DFT results

transition-state theory on r2SCAN+rVV10 (no better than guessing on published processes) predicts that the initial uptake of tricarbonyl(trimethylenemethane)ruthenium after the inhibitor butanal (100 Pa; a full layer wherever it stays) on pristine Ru(0001) compared to a-SiO2 with a surface OH density of 4.1 per nm² (precursor gas at 10 Pa) (remark: this method missed its lab check on sticking probabilities; first steps on ideal surfaces, not a film's selectivity; one patch of a glass that a learned potential made; the limits are for a further step that takes 1 s or no time; the reference surface relaxed to a lower form; the slab has a lower form; this approach missed its lab check on selectivity; uptake on Ru(0001) may be too high) has a lower limit of log10 of the uptake rate on Ru(0001) over that on SiO2 (250 °C) of -2.6, a lower limit of log10 of the uptake rate on Ru(0001) over that on SiO2 (350 °C) of -2.1, a upper limit of log10 of the uptake rate on Ru(0001) over that on SiO2 (250 °C) of -1.1 and a upper limit of log10 of the uptake rate on Ru(0001) over that on SiO2 (350 °C) of 1.2.